Calculated properties

Q: What does optB88-vdW//rev-vdW-DF2 give for CH3NH(ads) → CH3N(ads) + H(ads) on Si-terminated RhSi(011) (MnP type, axes b < a < c) (remark: not checked against measurements)?
A: The energy change of the surface reaction, each species adsorbed on its own is 1.10 eV.

Task: estimate the r²SCAN result for Mg at the Σ3(112)[1-10] symmetric tilt GB in fcc Cu (sitting substitutionally on Cu positions, solute excess counted as 6.39 solute atoms per nm²) (remark: the solute changed the boundary's structure).
Answer: minimum Mg-Cu distance 2.51 Å, min. Mg-Mg interatomic distance, d_min 2.53 Å, Mg solute Bader net charge 1.53 e and grain boundary expansion relative to the clean boundary, measured along the boundary normal 0.27 Å